HfTi5C3 [P31m] was studied in DFT-r2SCAN, where its D_calc equals 6.049 g/cm^3, its mean nearest-neighbour (NN) spacing equals 2.119 angstrom, its a equals 5.365 angstrom, its c equals 4.998 angstrom and its mean distance d_avg of the 3 nearest atoms from the Hf site equals 2.225 angstrom. Mo4WRu [P4/mmm] was studied in DFT-PBEsol, where its stiffness matrix element C33 equals 414.1 GPa, its stiffness matrix element C44 equals 117.1 GPa, its Drude ħω_p (rms average over x, y and z) equals 5.109 eV, its intraband plasma frequency ωp (E ∥ ab) equals 5.321 eV, its free-carrier plasma energy in the c direction equals 4.655 eV and its orientation-averaged ρλ product equals 8.818 10⁻¹⁶ Ω m². Within DFT-PBEsol, La2PdGa [Amm2] is found to have a lowest zone-center optical phonon frequency (negative if imaginary) of 52.03 cm-1. LuAgSeTe [R-3m] was studied in DFT (LDA), where its calculated minimum direct band gap equals 1.407 eV. Within DFT-HSE06, InGa2Al3As6 [P3m1] (+4.5% biaxial strain in the (0001) plane) is found to have an average volume per atom of 25.6 A^3/atom. Within TASK, HfGeO4 [Pmn2_1] (fixed HfZrO4 cell) is found to have a calculated electronic band gap of 2.18 eV. Within DFT-PBEsol, Tl2SrPbBr6 [R3] is found to have a lowest zone-center optical phonon frequency (negative if imaginary) of 28.82 cm-1, a relative permittivity εr (electronic contribution, averaged over directions) of 4.054, a direction-averaged n(0) of 2.014 and an extraordinary minus ordinary refractive index of -0.040. Within PET-OMat-S (machine-learned potential), D019 WIr3 [P63/mmc] (remark: without LO-TO splitting) is found to have a top zone-centre optical mode of 197 cm-1.